DFT results

Compound & Space group & Theory & Bulk modulus [GPa] \\
\hline
PbGe$_4$S$_2$Se$_3$ & #160 & PET-OMat-S (machine-learned potential) & 35 \\
CsScS2 & R-3m & PET-MAD-S 1.6 (machine-learned potential) & 50 \\
SrCu2SiS3Se & P1 & PET-MAD-S 1.6 (machine-learned potential) & 42 \\
Rb$_3$MoO$_3$F$_3$ & #146 & MACE-MPA-0 (machine-learned potential) & 28 \\